First-principles data

Q: What does r²SCAN give for the (100) facet of spinel Y$_2$MgSe$_4$ (remark: may be polar)?
A: The surface energy is 0.72 J/m2.